Formula, Space group, System, Method, Calculated direct band gap [eV]
CaO2, Cmcm, on the lattice of SrO2, HSE06 hybrid DFT, 4.694